TaMo₃SSe₇ in #156, neutral point defect Sᵢ, 36-atom cell by r2SCAN+D3(BJ) → density of states within about 0.4 eV of the Fermi level 0.270 states/eV per atom
silver lanthanum tungstate (LaAgW₂O₈) in #82 by PET-OMat-S (machine-learned potential) → volume 14.6 Å³/atom
Sc₄RhGa₃(110) surface in #123, 4.7 Å film by HSEsol → work function 3.82 eV
Hg2Zn2S3Se in Cm, (010) surface, 10.0 Å film by HSE06 → theoretical smallest direct gap 2.191 eV